First-principles data

When a (001) slab of PbPo (lead polonide) [#225] (13.1 Å thick) is calculated with rVV10, the electron affinity is 3.9 eV.

We ran DFT (LDA) on a (11-20) slab of SrBeSbH [#156] (8.4 Å thick) and found that its electron affinity is 3.4 eV.

When a (010) slab of FeCr2Se4 [#12] (7.2 Å thick) is calculated with HSE12 (remark: doubtful), the electron affinity is 5.1 eV.

When a slab cut parallel to the (100) plane of CaAl2Te4 (≈12-Å-thick layer with the outermost Te substituted by S, indices in the ordered crystal's lattice basis) is calculated with DFT-PBEsol, the electron affinity is 3.8 eV.